Calculated properties

Formula; Space group; Functional; Result
Sc₈P₂TeSeS₄; C2/m; DFT-r2SCAN; "average bond length from Se to its 6 closest atoms 2.585 Å; average bond length from Te to its 6 closest atoms 2.798 Å"
Ag4TeSeS4; Cm; DFT-r2SCAN; "average bond length from Se to its 6 closest atoms 2.762 Å; average bond length from S to its 6 closest atoms 2.704 Å"
Pb4Cd2Te3Se3; C2; DFT-r2SCAN; "average bond length from Se to its 6 closest atoms 3.069 Å; average bond length from Te to its 6 closest atoms 3.190 Å"